DFT results

crystal & space group & case & functional & remark & cell volume per atom [Å^3/atom] \\
\hline
Nb4Co & I4/m & - & r²SCAN & - & 16 \\
Ba2NF & R-3m, no. 166 & - & PET-OMAD-S (machine-learned potential) & - & 23 \\
Ca2Zn2AsS2Cl & Imm2, no. 44 & - & PBEsol & - & 22 \\
Rb2TiF4Cl2 & C2/m, no. 12 & - & TM & - & 20 \\
Au2HgSiS3Te & Cm & +0.75% biaxial strain in the (001) plane & PBEsol & - & 24 \\
LaInSe2 & Pmn2_1, no. 31 & - & r²SCAN & - & 27 \\
Cs2SnCl4IBr & I4mm, no. 107 & - & PBEsol+D3(BJ)-ATM & - & 31 \\
Sc2Si2S7 & C2/m, no. 12 & - & r²SCAN & - & 22 \\
La2CoNiO6 & R-3, no. 148 & - & optB88-vdW & doubtful & 11 \\
SiH3Br & Cmc2_1, no. 36 & under an applied pressure of 4 GPa & rVV10 & - & 14 \\
Ba2SrTiSn2O9 & P-3m1, no. 164 & - & PBEsol & - & 13 \\
Nb2Pd & Fmmm, no. 69 & -0.5% equibiaxial strain in (100) & HSE12s & - & 17 \\